r2SCAN meta-GGA run on TaAuZn₂ [P4mm], 197Au Mössbauer parameters finished: quadrupole splitting (Au) = -0.65 mm/s, field gradient Vzz (Au) = -6.08 ×10²¹ V/m², field gradient's asymmetry (Au) = 0.00
r2SCAN meta-GGA run on AuGeTeO₆ [C2/c], 197Au Mössbauer parameters finished: quadrupole splitting (Au) = 1.50 mm/s, field gradient Vzz (Au) = 12.3 ×10²¹ V/m², field gradient's asymmetry (Au) = 0.96
r2SCAN+rVV10 run on AuGeTe₄ [C2/m], 197Au Mössbauer parameters finished: quadrupole splitting (Au) = -0.68 mm/s, field gradient Vzz (Au) = -6.35 ×10²¹ V/m², field gradient's asymmetry (Au) = 0.14
r2SCAN meta-GGA run on Y₃Pd₈Au [R3m], 197Au Mössbauer parameters finished: quadrupole splitting (Au) = -0.24 mm/s, field gradient Vzz (Au) = -2.28 ×10²¹ V/m², field gradient's asymmetry (Au) = 0.00
r2SCAN meta-GGA run on LiGdAu₂ [P6₃/mmc], 197Au Mössbauer parameters finished: quadrupole splitting (Au) = -0.63 mm/s, field gradient Vzz (Au) = -5.90 ×10²¹ V/m², field gradient's asymmetry (Au) = 0.14
r2SCAN meta-GGA run on Pd₉AuSn₂ [P4/mmm], 197Au Mössbauer parameters finished: quadrupole splitting (Au) = 0.28 mm/s, field gradient Vzz (Au) = 2.62 ×10²¹ V/m², field gradient's asymmetry (Au) = 0.00
r2SCAN meta-GGA run on HfZr₂NiIr₂Al₃ [Amm2], 193Ir Mössbauer parameters finished: quadrupole splitting (Ir) = 6.69 mm/s, field gradient Vzz (Ir) = 43.3 ×10²¹ V/m², field gradient's asymmetry (Ir) = 0.04
r2SCAN meta-GGA run on PtCu₄Au [Immm], 197Au Mössbauer parameters finished: quadrupole splitting (Au) = -2.94 mm/s, field gradient Vzz (Au) = -27.7 ×10²¹ V/m², field gradient's asymmetry (Au) = 0.07
r2SCAN meta-GGA run on SrIr₂Zn₃ [Cmcm], 193Ir Mössbauer parameters finished: quadrupole splitting (Ir) = -5.92 mm/s, field gradient Vzz (Ir) = -37.8 ×10²¹ V/m², field gradient's asymmetry (Ir) = 0.30
r2SCAN meta-GGA run on TiMnIrGa [I4̄m2], 193Ir Mössbauer parameters finished: quadrupole splitting (Ir) = -0.22 mm/s, field gradient Vzz (Ir) = -1.43 ×10²¹ V/m², field gradient's asymmetry (Ir) = 0.00
r2SCAN meta-GGA run on NiIrF₆ [P3̄1c], 193Ir Mössbauer parameters finished: quadrupole splitting (Ir) = 6.54 mm/s, field gradient Vzz (Ir) = 42.4 ×10²¹ V/m², field gradient's asymmetry (Ir) = 0.00
r2SCAN+rVV10 run on Ba₂AuP₃ [P2₁/c], 197Au Mössbauer parameters finished: quadrupole splitting (Au) = 4.51 mm/s, field gradient Vzz (Au) = 41.9 ×10²¹ V/m², field gradient's asymmetry (Au) = 0.30